crystal  case  theory  remark  result
hydroxylated anatase TiO2(001), with 4.7 terminal OH per nm²  O atom (in C4H9O; bonded to C, and to Ti of the surface; accepting an H bond from O) of the adsorbed product of the step OH* + tBuOH → OtBu* + H2O, coverage 0.78 per nm²  HSE06 ΔSCF on r2SCAN+rVV10 geometries  the real surface's full reconstruction is left out; the product may have lower forms  BE(O 1s) relative to E_vac of the surface prior to adsorption (single-line experimental calibration) 536.56 eV; binding energy offset of the oxygen 1s photoemission peak from the substrate's own peak 0.81 eV
clean monoclinic HfO2(001) surface  O atom (in C6H15O3Si; bonded to C and Si, and to Hf of the surface; O-C 1.45 Å, O-Si 1.63 Å, O-surface Hf 2.68 Å) of reacted Si(OEt)4 (split into C6H15O3Si (on Hf and O) and C2H5O (on Hf)), coverage 0.95 × 10¹⁴ cm⁻²  r2SCAN ΔSCF on r2SCAN+rVV10 geometries  its lab check passed, but had no case like this; the surface is metastable, as it has a lower form; other products may be lower  BE(O 1s) relative to E_vac of the surface prior to adsorption (single-line experimental calibration) 538.77 eV; binding energy offset of the oxygen 1s photoemission peak from the substrate's own peak 2.72 eV; O 1s BE shift from the substrate line (initial-state part only) 1.60 eV; final-state (screening) contribution to the O 1s binding energy shift from the substrate line 1.12 eV